- Zr2Pt2GaSb(110) surface (I-42d, tetragonal), 4.4 Å slab: r²SCAN E_surf 1.7 J/m²